Compound	Symmetry	Case	experiment	Method	Remark	CBM effective mass [m_0]
monoclinic hafnium molybdenum oxide HfMoO5	Pm	uniaxial [100] strain of -1.5%	-	PBE	doubtful	1.03
LaLu3O6	P3m1	-	-	r2SCAN	-	1.69
orthorhombic indium gallium aluminum nitride In2Ga2AlN5	Imm2	biaxially strained by +1% in the (001) plane	-	LDA	-	0.12
KBiHf2O6	Pmm2	+3% uniaxial strain along [010], other dimensions held	-	PBE	doubtful	1.28
tetragonal scandium gallium aluminum nitride ScGa2AlN4	P-42m	-	-	r2SCAN	-	0.27
triclinic Zn4Te2SSe	P1	-	-	PBE+D4	-	0.11
hexagonal disodium carbonate	-	biaxially strained by +4.5% in the (0001) plane	-	PBE	-	0.60
hexagonal Cs2Zn3N2Te	P6/mmm	-	-	PBEsol	-	0.23
tetragonal barium hafnium zirconium oxide Ba2HfZrO6	P4/mmm	biaxially strained by -0.8% in the (110) plane	-	PBE	-	0.51
orthorhombic MgAg2SiS4	Aem2	-	-	PBEsol	-	0.21
h-boron nitride	P6_3/mmc	uniaxial [0001] strain of +1.5%	-	rev-vdW-DF2	-	0.55
monoclinic CsRbGe2Cl6	Pm	-	-	PBEsol	-	1.16
orthorhombic zinc cadmium tantalum oxide ZnCdTa2O7	Imma	-	-	r2SCAN	-	0.34
monoclinic sodium zinc hafnium oxide Na2ZnHfO4	C2/m	-	-	LDA	-	0.37
rhombohedral LaScSb2O6	R3m	-	-	PBE	doubtful	0.78
InGaAlAs3	P3m1	-	-	LAK	-	0.09
pyrite-type SnO2	Pa-3	-	SnO2 (P42/mnm): electron mass = 0.3 m_e (density-of-states)	PBE	-	0.12
rhombohedral NaLiAs2F12	R-3m	-	-	PBE	-	1.01
zinc-blende gallium monophosphide	F-43m	uniaxial [110] strain of -1%	unstrained GaP (F-43m): electron mass = 0.35 m_e (298 K)	PW91	-	0.31
monoclinic WMoS2Se2	Pm	biaxially strained by -1% in the (001) plane	-	r2SCAN	-	0.54
monoclinic sodium lithium copper sulfide Na6LiCuS4	C2/m	-	-	revPBE	-	0.37
orthorhombic In2ClI	Amm2	-	-	LDA (VWN)	-	0.25
vanadium rhenium telluride VReTe4	-	isolated sheet	-	LDA	-	0.89
trigonal TiSn2S4Se2	P-3m1	biaxially strained by +1.6% in the (0001) plane	-	PBE+D3(BJ)	doubtful: the gap is so narrow that the bands may be inverted	0.46
tetragonal cadmium diphosphide (CdP2)	I4_122	-	-	PBE	-	0.30
monoclinic magnesium cadmium zinc oxide MgCd2ZnO4	Pm	-	-	PBE	-	0.14
monoclinic cadmium diphosphate (Cd2P2O7)	C2/m	-	-	r2SCAN	-	0.42
In3GaP3Sb	Pmm2	-	-	r2SCAN	doubtful: the gap is so narrow that the bands may be inverted	0.06
orthorhombic SnGeS2	Cmc2_1	-	-	rev-vdW-DF2	-	0.31
alpha-quartz silicon(IV) oxide	-	under biaxial strain of +1.5% in the (0001) plane, other dimensions fixed	SiO2 (amorphous): electron mass = 0.5 m_e (film, tunnelling effective mass, thermally grown thin oxide, Fowler-Nordheim tunnelling)	PBE	-	0.50
hexagonal lithium rubidium sulphate (RbLiSO4)	P6_3	-	-	PBEsol+D3	-	0.54
monoclinic Ge3Si3N8	Pm	biaxially strained by -0.8% in the (010) plane	-	r2SCAN	-	0.36